First-principles data

pristine (001) facet of m-HfO2, surface Hf atom (bonded to 4 O, and to 2 F of the adsorbate; 0.8 Å below the adsorbate-free surface's top heavy atom) beside intact adsorbed SiF4, at a coverage of 0.95/nm² by PBEsol ΔSCF on r2SCAN+rVV10 geometries (remark: its lab check passed, but had no case like this; the surface is metastable, as it has a lower form; its calibration, in a metal, may not carry over; at best metastable, as a reacted form is lower; a bond of the surface opens; less sure for a transition metal in a compound) → Hf 4f7/2 BE (vs. E_vac of the adsorbate-free surface, one-point calibration to experiment) 22.20 eV